Simulation summary

[DFT-r2SCAN] DyAlO3 in P63/mmc: volume = 11.8 Å³ per atom
[DFT-r2SCAN] Cs4AgGaTe4 in I222, orthorhombic: density = 4.54 g/cm³, energy above competing phases = -2 meV/atom, cohesive energy = 2.77 eV/atom
[PBEsol, quasi-harmonic to first order] LaVTcB6 in Imm2: mean linear thermal expansion at 300 K by PBEsol = 6.0 10⁻⁶/K, mean linear thermal expansion from 300 to 1000 K by PBEsol = 7.8 10⁻⁶/K, mean Grüneisen parameter at 300 K by PBEsol = 1.47
[r2SCAN+rVV10] ZnAu2Br3Cl in Ima2, orthorhombic: volume = 27.6 Å³ per atom
[r2SCAN, for one domain at 0 K] BaNbSbO6 in Pc, monoclinic: size of the longitudinal piezoelectric coefficient d along c = 16.2 pC/N
[DFT-r2SCAN] NaVMoO6 in P-1, triclinic: volume = 12.9 Å³ per atom
[r2SCAN+rVV10] Sr4H4I3Cl in Pmm2, orthorhombic: density = 4.42 g/cm³, cohesive energy = 3.39 eV/atom
[DFT-r2SCAN] sulvanite copper niobium sulfide in P-43m, cubic: electron effective mass = 1.28 electron masses
[DFT-r2SCAN] YScB4C4 in P4/m, tetragonal: density = 3.86 g/cm³, energy above competing phases = 59 meV/atom, states at Fermi level = 0.18 per eV per atom
[DFT-r2SCAN] Ba2AlTaO6 in Fm-3m: electronic permittivity = 4.31, lowest optical vibration at Γ = 141 cm⁻¹, highest vibration at Γ, with the longitudinal shift = 782 cm⁻¹
[DFT-PBEsol] LiAl3 in P63/mmc, hexagonal: magnetic moment = 0.00 μB per atom
[vdW-DF3-opt2] K2CdF4 in I4/mmm, tetragonal: formation energy = -2.62 eV per atom
[DFT-HSE06] KCuZnS2 in I-4m2, tetragonal: calculated least direct gap = 2.59 eV
[optB86b-vdW] Rb2InBrCl2 in I4/mmm, tetragonal: calculated band gap = 2.02 eV
[DFT-PBEsol] La3Hf2N6 in I4/mmm, tetragonal: volume = 15.6 Å³ per atom
[r2SCAN+rVV10] Pd2AsI2 in R3m, rhombohedral: formation energy = -0.27 eV per atom